DFT results

crystal  space group  system  theory  remark  result
LaMo6S8  R-3  r2SCAN structure  HSE06 + Boltzmann transport with a constant relaxation time  the same calculation in r2SCAN missed its lab check on Hall coefficients for a constant mean free path; so anisotropic that a polycrystal's value can lie far from the mean  low-field ordinary Hall constant at 295 K for a field applied along the a direction (positive if hole-like) 12.7 ×10⁻¹⁰ m³/C; low-field ordinary R_H (295 K, H ∥ c) 58.6 ×10⁻¹⁰ m³/C; 295 K ordinary Hall coeff. (low field, avg. over directions, − for electrons, + for holes) 28.0 ×10⁻¹⁰ m³/C
tetragonal titanium hydride  -  -  PBEsol + Boltzmann transport with electron-phonon scattering  the same calculation in r2SCAN missed its lab check on Hall coefficients for a constant mean free path  low-field ordinary Hall constant at 295 K for a field applied along the a direction (positive if hole-like) -3.79 ×10⁻¹⁰ m³/C; low-field ordinary R_H (295 K, H ∥ c) -7.17 ×10⁻¹⁰ m³/C; 295 K ordinary Hall coeff. (low field, avg. over directions, − for electrons, + for holes) -4.91 ×10⁻¹⁰ m³/C; Hall mobility μ_H limited by electron-phonon scattering (T = 295 K, from orientationally averaged quantities) 19 cm²/(V s)
Y4Co3Ga16  #123  relaxed using the r2SCAN functional  HSE06 + Boltzmann transport with a constant mean free path  the same calculation in r2SCAN missed its lab check; so anisotropic that a polycrystal's value can lie far from the mean  low-field ordinary Hall constant at 295 K for a field applied along the a direction (positive if hole-like) -16.8 ×10⁻¹⁰ m³/C; low-field ordinary R_H (295 K, H ∥ c) 0.355 ×10⁻¹⁰ m³/C; 295 K ordinary Hall coeff. (low field, avg. over directions, − for electrons, + for holes) -11.1 ×10⁻¹⁰ m³/C
V (vanadium)  #229  relaxed using the r2SCAN functional  LAK + Boltzmann transport with a constant mean free path  the same calculation in r2SCAN missed its lab check  ordinary R_H at 295 K (low-field limit, negative if electron-like) 0.704 ×10⁻¹⁰ m³/C
LiAg  #141  relaxed using the r2SCAN functional  r2SCAN + spin-orbit coupling + Boltzmann transport with a constant mean free path  the same calculation in r2SCAN missed its lab check; the lattice has imaginary phonons at 295 K in one or more functionals; the mean Hall coefficient's sign depends on the scattering that is assumed  low-field ordinary Hall constant at 295 K for a field applied along the a direction (positive if hole-like) -1.20 ×10⁻¹⁰ m³/C; low-field ordinary R_H (295 K, H ∥ c) -1.18 ×10⁻¹⁰ m³/C; 295 K ordinary Hall coeff. (low field, avg. over directions, − for electrons, + for holes) -1.20 ×10⁻¹⁰ m³/C
Hf2Pd  #227  relaxed using the r2SCAN functional  r2SCAN + spin-orbit coupling + Boltzmann transport with a constant mean free path  the same calculation in r2SCAN missed its lab check; it has a gap, or nearly one, in some functional, so may be no metal  ordinary R_H at 295 K (low-field limit, negative if electron-like) 5.58 ×10⁻¹⁰ m³/C
La3Sn5  #63  r²SCAN geometry, b < a < c setting  PBEsol + Boltzmann transport with a constant mean free path  the same calculation in r2SCAN missed its lab check  low-field ordinary Hall constant at 295 K for a field applied along the a direction (positive if hole-like) -5.84 ×10⁻¹⁰ m³/C; ordinary Hall coefficient R_0 at 295 K in a weak field parallel to b (negative for electron-like carriers) -9.07 ×10⁻¹⁰ m³/C; low-field ordinary R_H (295 K, H ∥ c) -1.06 ×10⁻¹⁰ m³/C; 295 K ordinary Hall coeff. (low field, avg. over directions, − for electrons, + for holes) -5.32 ×10⁻¹⁰ m³/C
YRu3B2  #191  relaxed using the r2SCAN functional  r2SCAN + spin-orbit coupling + Boltzmann transport with a constant relaxation time  the same calculation in r2SCAN missed its lab check on Hall coefficients for a constant mean free path  low-field ordinary Hall constant at 295 K for a field applied along the a direction (positive if hole-like) 1.61 ×10⁻¹⁰ m³/C; low-field ordinary R_H (295 K, H ∥ c) -0.221 ×10⁻¹⁰ m³/C; 295 K ordinary Hall coeff. (low field, avg. over directions, − for electrons, + for holes) 1.00 ×10⁻¹⁰ m³/C
LuRuB4  #55  structure optimized with r2SCAN, axes chosen so that b > a > c  HSE06 + Boltzmann transport with a constant relaxation time  the same calculation in r2SCAN missed its lab check on Hall coefficients for a constant mean free path  low-field ordinary Hall constant at 295 K for a field applied along the a direction (positive if hole-like) -1.91 ×10⁻¹⁰ m³/C; ordinary Hall coefficient R_0 at 295 K in a weak field parallel to b (negative for electron-like carriers) -6.91 ×10⁻¹⁰ m³/C; low-field ordinary R_H (295 K, H ∥ c) -10.8 ×10⁻¹⁰ m³/C; 295 K ordinary Hall coeff. (low field, avg. over directions, − for electrons, + for holes) -6.54 ×10⁻¹⁰ m³/C
YPt2Si2  #139  relaxed using the r2SCAN functional  r2SCAN + Boltzmann transport with a constant relaxation time  this method missed its lab check on Hall coefficients for a constant mean free path  low-field ordinary Hall constant at 295 K for a field applied along the a direction (positive if hole-like) 1.76 ×10⁻¹⁰ m³/C; low-field ordinary R_H (295 K, H ∥ c) -1.38 ×10⁻¹⁰ m³/C; 295 K ordinary Hall coeff. (low field, avg. over directions, − for electrons, + for holes) 0.715 ×10⁻¹⁰ m³/C
orthorhombic tungsten phosphide  -  r²SCAN geometry, b < a < c setting  LAK + Boltzmann transport with a constant relaxation time  the same calculation in r2SCAN missed its lab check on Hall coefficients for a constant mean free path; so anisotropic that a polycrystal's value can lie far from the mean  low-field ordinary Hall constant at 295 K for a field applied along the a direction (positive if hole-like) -1.19 ×10⁻¹⁰ m³/C; ordinary Hall coefficient R_0 at 295 K in a weak field parallel to b (negative for electron-like carriers) -4.99 ×10⁻¹⁰ m³/C; low-field ordinary R_H (295 K, H ∥ c) 3.31 ×10⁻¹⁰ m³/C; 295 K ordinary Hall coeff. (low field, avg. over directions, − for electrons, + for holes) -0.955 ×10⁻¹⁰ m³/C
Sr4In2N  #141  relaxed using the r2SCAN functional  LAK + Boltzmann transport with a constant mean free path  the same calculation in r2SCAN missed its lab check; so anisotropic that a polycrystal's value can lie far from the mean  low-field ordinary Hall constant at 295 K for a field applied along the a direction (positive if hole-like) 19.8 ×10⁻¹⁰ m³/C; low-field ordinary R_H (295 K, H ∥ c) 7.67 ×10⁻¹⁰ m³/C; 295 K ordinary Hall coeff. (low field, avg. over directions, − for electrons, + for holes) 15.8 ×10⁻¹⁰ m³/C
CaAu2Si2  I4/mmm  r2SCAN structure  PBEsol + Boltzmann transport with a constant mean free path  the same calculation in r2SCAN missed its lab check  low-field ordinary Hall constant at 295 K for a field applied along the a direction (positive if hole-like) -0.021 ×10⁻¹⁰ m³/C; low-field ordinary R_H (295 K, H ∥ c) -0.746 ×10⁻¹⁰ m³/C; 295 K ordinary Hall coeff. (low field, avg. over directions, − for electrons, + for holes) -0.263 ×10⁻¹⁰ m³/C
La2B3Br  #187  relaxed using the r2SCAN functional  PBEsol + Boltzmann transport with a constant relaxation time  the same calculation in r2SCAN missed its lab check on Hall coefficients for a constant mean free path; the mean Hall coefficient's sign depends on the scattering that is assumed  low-field ordinary Hall constant at 295 K for a field applied along the a direction (positive if hole-like) 1.86 ×10⁻¹⁰ m³/C; low-field ordinary R_H (295 K, H ∥ c) 25.0 ×10⁻¹⁰ m³/C; 295 K ordinary Hall coeff. (low field, avg. over directions, − for electrons, + for holes) 9.57 ×10⁻¹⁰ m³/C
Ni2SbTe2  #194  relaxed using the r2SCAN functional  PBEsol + Boltzmann transport with a constant relaxation time  the same calculation in r2SCAN missed its lab check on Hall coefficients for a constant mean free path; without dispersion, so weakly bound layers or chains may lie too far apart; a component's sign depends on the scattering that is assumed; so anisotropic that a polycrystal's value can lie far from the mean  low-field ordinary Hall constant at 295 K for a field applied along the a direction (positive if hole-like) 0.713 ×10⁻¹⁰ m³/C; low-field ordinary R_H (295 K, H ∥ c) 5.49 ×10⁻¹⁰ m³/C; 295 K ordinary Hall coeff. (low field, avg. over directions, − for electrons, + for holes) 2.30 ×10⁻¹⁰ m³/C
alpha-ThSi2-type lanthanum digermanide  -  relaxed using the r2SCAN functional  LAK + Boltzmann transport with a constant relaxation time  the same calculation in r2SCAN missed its lab check on Hall coefficients for a constant mean free path  low-field ordinary Hall constant at 295 K for a field applied along the a direction (positive if hole-like) -1.72 ×10⁻¹⁰ m³/C; low-field ordinary R_H (295 K, H ∥ c) -7.78 ×10⁻¹⁰ m³/C; 295 K ordinary Hall coeff. (low field, avg. over directions, − for electrons, + for holes) -3.74 ×10⁻¹⁰ m³/C
LaOsGe3  #107  relaxed using the r2SCAN functional  PBEsol + Boltzmann transport with a constant relaxation time  the same calculation in r2SCAN missed its lab check on Hall coefficients for a constant mean free path  low-field ordinary Hall constant at 295 K for a field applied along the a direction (positive if hole-like) 3.46 ×10⁻¹⁰ m³/C; low-field ordinary R_H (295 K, H ∥ c) 4.74 ×10⁻¹⁰ m³/C; 295 K ordinary Hall coeff. (low field, avg. over directions, − for electrons, + for holes) 3.89 ×10⁻¹⁰ m³/C
Rh2Si  #62  r²SCAN geometry, b < a < c setting  PBEsol + Boltzmann transport with a constant mean free path  the same calculation in r2SCAN missed its lab check  low-field ordinary Hall constant at 295 K for a field applied along the a direction (positive if hole-like) 0.241 ×10⁻¹⁰ m³/C; ordinary Hall coefficient R_0 at 295 K in a weak field parallel to b (negative for electron-like carriers) -2.10 ×10⁻¹⁰ m³/C; low-field ordinary R_H (295 K, H ∥ c) -3.46 ×10⁻¹⁰ m³/C; 295 K ordinary Hall coeff. (low field, avg. over directions, − for electrons, + for holes) -1.77 ×10⁻¹⁰ m³/C
Nb3S4  #176  relaxed using the r2SCAN functional  r2SCAN + spin-orbit coupling + Boltzmann transport with a constant mean free path  the same calculation in r2SCAN missed its lab check; the mean Hall coefficient's sign depends on the scattering that is assumed; so anisotropic that a polycrystal's value can lie far from the mean  low-field ordinary Hall constant at 295 K for a field applied along the a direction (positive if hole-like) 1.52 ×10⁻¹⁰ m³/C; low-field ordinary R_H (295 K, H ∥ c) 16.4 ×10⁻¹⁰ m³/C; 295 K ordinary Hall coeff. (low field, avg. over directions, − for electrons, + for holes) 6.50 ×10⁻¹⁰ m³/C
rock-salt HfN  Fm-3m  r2SCAN structure  LAK + Boltzmann transport with a constant mean free path  the same calculation in r2SCAN missed its lab check  ordinary R_H at 295 K (low-field limit, negative if electron-like) -1.18 ×10⁻¹⁰ m³/C
Mo2IrB2  #58  structure optimized with r2SCAN, axes chosen so that b > a > c  r2SCAN + spin-orbit coupling + Boltzmann transport with a constant mean free path  the same calculation in r2SCAN missed its lab check; the mean Hall coefficient's sign depends on the scattering that is assumed  low-field ordinary Hall constant at 295 K for a field applied along the a direction (positive if hole-like) -2.77 ×10⁻¹⁰ m³/C; ordinary Hall coefficient R_0 at 295 K in a weak field parallel to b (negative for electron-like carriers) -6.01 ×10⁻¹⁰ m³/C; low-field ordinary R_H (295 K, H ∥ c) 3.56 ×10⁻¹⁰ m³/C; 295 K ordinary Hall coeff. (low field, avg. over directions, − for electrons, + for holes) -1.74 ×10⁻¹⁰ m³/C
AgAuCd2  #225  relaxed using the r2SCAN functional  HSE06 + Boltzmann transport with a constant mean free path  the same calculation in r2SCAN missed its lab check; the lattice has imaginary phonons at 295 K in one or more functionals  ordinary R_H at 295 K (low-field limit, negative if electron-like) 0.588 ×10⁻¹⁰ m³/C
Nb3Si2  #127  relaxed using the r2SCAN functional  r2SCAN + spin-orbit coupling + Boltzmann transport with a constant relaxation time  the same calculation in r2SCAN missed its lab check on Hall coefficients for a constant mean free path  low-field ordinary Hall constant at 295 K for a field applied along the a direction (positive if hole-like) -5.15 ×10⁻¹⁰ m³/C; low-field ordinary R_H (295 K, H ∥ c) -6.14 ×10⁻¹⁰ m³/C; 295 K ordinary Hall coeff. (low field, avg. over directions, − for electrons, + for holes) -5.48 ×10⁻¹⁰ m³/C
TaPt3  P21/m  r2SCAN structure, axes a < b < c  PBEsol + Boltzmann transport with a constant mean free path  the same calculation in r2SCAN missed its lab check; a component's sign depends on the scattering that is assumed; so anisotropic that a polycrystal's value can lie far from the mean  295 K ordinary Hall coeff. (low field, avg. over directions, − for electrons, + for holes) -5.88 ×10⁻¹⁰ m³/C
HfPtAl  P-62c  r2SCAN structure  LAK + Boltzmann transport with a constant mean free path  the same calculation in r2SCAN missed its lab check; so anisotropic that a polycrystal's value can lie far from the mean  low-field ordinary Hall constant at 295 K for a field applied along the a direction (positive if hole-like) 3.93 ×10⁻¹⁰ m³/C; low-field ordinary R_H (295 K, H ∥ c) 22.3 ×10⁻¹⁰ m³/C; 295 K ordinary Hall coeff. (low field, avg. over directions, − for electrons, + for holes) 10.1 ×10⁻¹⁰ m³/C
Lu5NiPb3  #193  relaxed using the r2SCAN functional  r2SCAN + spin-orbit coupling + Boltzmann transport with a constant mean free path  the same calculation in r2SCAN missed its lab check  low-field ordinary Hall constant at 295 K for a field applied along the a direction (positive if hole-like) -6.72 ×10⁻¹⁰ m³/C; low-field ordinary R_H (295 K, H ∥ c) -7.08 ×10⁻¹⁰ m³/C; 295 K ordinary Hall coeff. (low field, avg. over directions, − for electrons, + for holes) -6.84 ×10⁻¹⁰ m³/C
Nb4NiSi  P4/mcc  r2SCAN structure  HSE06 + Boltzmann transport with a constant relaxation time  the same calculation in r2SCAN missed its lab check on Hall coefficients for a constant mean free path; so anisotropic that a polycrystal's value can lie far from the mean  low-field ordinary Hall constant at 295 K for a field applied along the a direction (positive if hole-like) 5.88 ×10⁻¹⁰ m³/C; low-field ordinary R_H (295 K, H ∥ c) -1.22 ×10⁻¹⁰ m³/C; 295 K ordinary Hall coeff. (low field, avg. over directions, − for electrons, + for holes) 3.51 ×10⁻¹⁰ m³/C
TlSr2CaCu2O7  #123  relaxed using the r2SCAN functional  r2SCAN + spin-orbit coupling + Boltzmann transport with a constant relaxation time  the same calculation in r2SCAN missed its lab check on Hall coefficients for a constant mean free path; a component's sign depends on the scattering that is assumed; so anisotropic that a polycrystal's value can lie far from the mean  low-field ordinary Hall constant at 295 K for a field applied along the a direction (positive if hole-like) -19.5 ×10⁻¹⁰ m³/C; low-field ordinary R_H (295 K, H ∥ c) 2.93 ×10⁻¹⁰ m³/C; 295 K ordinary Hall coeff. (low field, avg. over directions, − for electrons, + for holes) -12.0 ×10⁻¹⁰ m³/C
LiSn  #10  r²SCAN geometry, b < a < c setting  HSE06 + Boltzmann transport with a constant mean free path  the same calculation in r2SCAN missed its lab check; so anisotropic that a polycrystal's value can lie far from the mean  295 K ordinary Hall coeff. (low field, avg. over directions, − for electrons, + for holes) 1.08 ×10⁻¹⁰ m³/C
LaRh3B2  P6/mmm  r2SCAN structure  HSE06 + Boltzmann transport with a constant mean free path  the same calculation in r2SCAN missed its lab check; so anisotropic that a polycrystal's value can lie far from the mean  low-field ordinary Hall constant at 295 K for a field applied along the a direction (positive if hole-like) 2.80 ×10⁻¹⁰ m³/C; low-field ordinary R_H (295 K, H ∥ c) 8.01 ×10⁻¹⁰ m³/C; 295 K ordinary Hall coeff. (low field, avg. over directions, − for electrons, + for holes) 4.54 ×10⁻¹⁰ m³/C
Ni5Sb2  C2/m  r2SCAN structure, axes b < c < a  r2SCAN + Boltzmann transport with a constant mean free path  this method missed its lab check; the mean Hall coefficient's sign depends on the scattering that is assumed; the bands' parts of the mean Hall coefficient nearly cancel, so unequal scattering could change even its sign  295 K ordinary Hall coeff. (low field, avg. over directions, − for electrons, + for holes) -0.075 ×10⁻¹⁰ m³/C
CsCl-type ScRh  -  relaxed using the r2SCAN functional  HSE06 + Boltzmann transport with a constant mean free path  the same calculation in r2SCAN missed its lab check  ordinary R_H at 295 K (low-field limit, negative if electron-like) 1.96 ×10⁻¹⁰ m³/C